According to HSE06-D3(BJ)//r²SCAN+rVV10, the reaction Al(PEt3)* + 3 F* → Al vacancy + AlF3(PEt3)(g) at a top Al atom (originally bonded to 5 F) on 5-fold site of α-AlF3(01-12) (1.92 nm² cell) (remark: not checked against measurements) has a desorption energy of the etching product of 5.47 eV. At the r²SCAN+rVV10 level, the reaction Ga(OCH3)2* + F* → Ga vacancy + GaF(OCH3)2(g) at a top Ga atom (originally bonded to 6 F) on sixfold-coordinated site on GaF3(01-12) (2.01 nm² cell) (remark: not checked against measurements; a state may be metastable) shows a desorption energy of the etching product of 5.39 eV. According to rev-vdW-DF2//r²SCAN+rVV10, the reaction Zr(PEt3)* + 4 F* → Zr vacancy + ZrF4(PEt3)(g) at a top Zr atom (originally bonded to 6 F; already out on the surface, 6.4 Å from its lattice site) on fluorinated (-111)-oriented slab of monoclinic ZrO2 with 18.0 × 10¹⁴ fluorine atoms per cm² (in a rebuilt form of the surface, 1.33 nm² cell) (remark: not checked against measurements; a state may be metastable; the surface has many rebuilt forms, and lower ones may exist; the surface is metastable, as it has a lower form) has a desorption energy of the etching product of 2.80 eV. At the RPBE//r²SCAN+rVV10 level, the reaction Sn(C2H5)3* + F* → Sn vacancy + SnF(C2H5)3(g) at a top Sn atom (originally bonded to 6 F) on SnF4(001) (1.65 nm² cell) (remark: not checked against measurements; a state may be metastable) shows a desorption energy of the etching product of 0.87 eV.